DFT results

a bilayer of GaSe-type In2SSe (Se-In-In-S from the bottom) on GaSe-type In2SSe (S-In-In-Se from the bottom) sliding from AbbA BccB to AbbA CaaC stacking, sites lettered from the bottom, anions in capitals by optB86b-vdW (remark: not checked against measurements; sensitive to the choice of valence shells) => Frenkel-Kontorova shear soliton energy 0.617 eV/nm, tensile domain wall energy γ$_{DW}$ from the Frenkel-Kontorova model 1.028 eV/nm, Frenkel–Kontorova soliton width for a tensile wall 5.86 nm